First-principles data

According to Boltzmann equation in PET-MAD, on a structure that the potential relaxed and DFT didn't, CuReN2 in P63/mmc (temperature: 300) has a coherence (tunnelling) conductivity normalised to total κ_L at room temperature (BTE, MLIP force constants) of 0.0 %, a MLIP-BTE ratio of four-phonon to total scattering for heat-conducting modes at room temperature of 10 % and a thermal-conductivity-weighted median phonon mean free path at room temperature from the BTE with a machine-learning interatomic potential of 218.1 nm. According to Boltzmann equation in PET-MAD, on a structure that the potential relaxed and DFT didn't, CsNaP2 in P212121 (temperature: 300) has a coherence (tunnelling) conductivity normalised to total κ_L at room temperature (BTE, MLIP force constants) of 28 %, a MLIP-BTE ratio of four-phonon to total scattering for heat-conducting modes at room temperature of 25 % and a thermal-conductivity-weighted median phonon mean free path at room temperature from the BTE with a machine-learning interatomic potential of 4.9 nm. At the Boltzmann equation in PET-MAD, on a structure that the potential relaxed and DFT didn't level, dibarium titanate in P21/c (temperature: 300) shows a coherence (tunnelling) conductivity normalised to total κ_L at room temperature (BTE, MLIP force constants) of 33 %, a MLIP-BTE ratio of four-phonon to total scattering for heat-conducting modes at room temperature of 13 % and a thermal-conductivity-weighted median phonon mean free path at room temperature from the BTE with a machine-learning interatomic potential of 8.1 nm. According to Boltzmann equation in PET-OMAD, on a structure that the potential relaxed and DFT didn't, Sr2SnSe4 in Ama2 (temperature: 300) has a coherence (tunnelling) conductivity normalised to total κ_L at room temperature (BTE, MLIP force constants) of 39 %, a MLIP-BTE ratio of four-phonon to total scattering for heat-conducting modes at room temperature of 13 % and a thermal-conductivity-weighted median phonon mean free path at room temperature from the BTE with a machine-learning interatomic potential of 3.2 nm.